r2SCAN meta-GGA gives iron diindium tetrasulfide [I-4, No. 82] a lattice parameter a of 5.579 Å, a unit-cell edge length c of 10.99 Å, a crystal density of 4.016 g/cm³, a mean nearest-neighbor separation of 2.378 Å, a shortest Fe–neighbor distance in the first coordination shell of 2.336 Å and a maximum distance from Fe to its first-shell neighbors of 2.336 Å. As measured, FeIn2S4 (indite, Fd-3m) has a density of 4.67 g/cm³ (calculated from X-ray cell).